| formula | symmetry | case | lab value | theory | remark | result |
|---|---|---|---|---|---|---|
| ScLu2O3 | Pmmn | spin-orbit: if heavy | - | Ziman's formula (on r2SCAN's electron-phonon coupling, with PBEsol's spin-orbit correction) | - | relative increase in electron-phonon resistivity with temperature at 300 K in r²SCAN (spin-orbit correction included, if any) 0.413 % per K |
| PbLuMn2Te8 | Amm2 | - | - | r2SCAN+rVV10 | - | largest site-resolved magnetic moment 4.18 μB; saturation magnetization 0.00 T; absolute spin polarisation at the Fermi level 0.00 %; E(lowest non-FM order) − E(FM) -387 meV per magnetic atom |
| CaFe2O4-type strontium yttrate | - | - | - | the Bethe-Salpeter equation (on r2SCAN's bands) | - | S1 exciton binding energy (BSE) 0.548 eV; E(S1) − E(T1) 37.6 meV; E(first non-dark singlet) − E(S1) 299 meV; first bright exciton energy above S1 542 meV |
| CuScSi2As4 | I-4 | (110) surface | - | DFT (r2SCAN) | - | ionization potential (IP) 5.5 eV |
| MgGa2SiP4 | I-42m | temperature: 300, mass of: Ga, mass: 27.0 | - | Boltzmann equation in r2SCAN, with Ga's mass set to 27 | - | r2SCAN Boltzmann-transport lattice thermal conductivity κ_lat at 300 K, averaged over x, y and z, with the mass of one element artificially changed 41.57 W m-1 K-1; maximum directional κL at 300 K from the r2SCAN phonon Boltzmann transport equation with one element's mass modified 42.32 W m-1 K-1; minimum over directions of the lattice thermal conductivity κl at 300 K from r2SCAN Boltzmann transport with mass substitution on one element 40.07 W m-1 K-1; κL,max/κL,min at 300 K (r²SCAN, BTE, mass of one element modified) 1.06; orientationally averaged lattice thermal conductivity κl at 300 K with monoisotopic elements and mass substitution on one species (Peierls–Boltzmann equation, r2SCAN) 42.66 W m-1 K-1; mean phonon Γ/ω at 300 K (r2SCAN BTE, atomic mass of one species altered) 0.40 % |
| V3Ni2Pb2AgO12 | I41/acd | temperature: 300 | - | r2SCAN+U | - | 4-phonon to total scattering rate ratio τ_4ph⁻¹/τ_tot⁻¹ for heat-carrying modes (phonon BTE, r2SCAN+U, 300 K) 16.2 %; mean free path at which the normalized cumulative κph reaches 0.5 at 300 K in r²SCAN+U BTE calculations 7.9 nm |
| CuNaRb3SiAs3 | P-6 | - | - | an independent-particle absorption spectrum (r2SCAN, shifted to HSE06's gap) | - | calculated absorption onset relative to the band gap 0.37 eV; birefringence at 589 nm 1.358; refractive index n (λ = 589 nm) 3.25 |
| Tm5Ca2S8 | I4/mmm | - | - | DFT (r2SCAN) | - | theoretical density 5.99 g/cm³; decomposition energy ΔEd (compound minus competing phases) 33 meV/atom; total DOS at the Fermi energy 0.25 per eV per atom |
| Ga2InNi3 | P-3m1 | - | - | DFT (r2SCAN) | - | calculated bandgap energy 0.0 eV |
| brookite TiO2 | Pbca | - | TiO2 (rutile, P42/mnm): shear modulus 112.4 GPa (ultrasonic); TiO2 (tetragonal): Young's modulus 287 GPa (polycrystal, 293 K) | DFT (r2SCAN) | - | shear modulus μ 90 GPa; modulus of elasticity 236 GPa |
| Ag3NSeO3 | R3c | - | - | strained cells' levels (r2SCAN, without spin-orbit coupling) | - | hole deformation potential 1.7 eV |
| CsGe7P15 | R3m | temperature: 300 | - | r2SCAN+rVV10 | - | r2SCAN-BTE phonon thermal conductivity at 300 K, maximised over all directions 7.69 W m-1 K-1; mean κ_lat at 300 K with no phonon–isotope scattering (r2SCAN phonon BTE) 7.51 W m-1 K-1; r2SCAN BTE 4ph share of heat-carrying phonon scattering at T = 300 K 8.0 %; phonon mean free path at 50% cumulative lattice thermal conductivity at 300 K (BTE, r2SCAN) 79.7 nm; lattice contribution to the thermal conductivity along a at 300 K (Boltzmann transport, r2SCAN functional) 6.78 W m-1 K-1; κL along b at 300 K (r2SCAN, phonon BTE) 6.78 W m-1 K-1 |
| LaGeSbO6 | P312 | wavelength: 193, thickness: 1200, diameter: 40, bias: 3, gap: HSE06, bands: semilocal | - | HSE06, with r2SCAN's spin-orbit correction | - | calculated bandgap of the photodiode absorber 5.52 eV |
| orthorhombic chromium monoboride | - | (130) surface, no spin | CrB (Cmcm): work function 3.03 eV (298 K) | DFT (PBEsol) | - | vacuum work function 5.0 eV |
| alarsite (aluminium arsenate) | - | - | - | an optimally tuned hybrid with spin-orbit coupling | - | calculated bandgap energy 8.3 eV |
| Sr4IrO6 | R-3c | - | - | DFT (r2SCAN) | - | bulk modulus K 106 GPa |
| ZrBe2GeN4 | I-42m | (001) surface | - | DFT (r2SCAN) | may be polar | surface energy 4.2 J m⁻² |
| NbMgB4 | P6/mmm | - | - | DFT (PBEsol) | - | magnetic moment per atom 0.0 μB/atom |
| Rh2PtNiO6 | R3 | - | - | r2SCAN+U | - | theoretical density 8.75 g/cm³; decomposition energy ΔEd (compound minus competing phases) 54 meV/atom |
| Sc4Ag3NaS8 | C2 | - | - | DFT (r2SCAN) | - | bulk modulus K 68 GPa |
| BaAg2GeTe4 | I222 | - | - | r2SCAN+rVV10 | - | E_f -0.6 eV atom⁻¹ |
| BeB2CN4 | I-42m | - | - | DFT (r2SCAN) | - | E_f -0.9 eV atom⁻¹ |
| calcium digermanide | I41/amd | (110) surface | - | DFT (PBEsol) | - | surface energy 0.5 J m⁻² |
| gallium antimonate | Cmmm | temperature: 300 | - | hybrid DFT (HSE06) | - | HSE06 κph(300 K) along the crystallographic c axis from the Peierls–Boltzmann equation 44.73 W m-1 K-1 |